NbS2Cl2 [C2/m] (-2.4% uniaxial strain along [100]) was studied in GLLB-SC, where its hole mass (harmonic mean over directions) equals 2.330 m_e.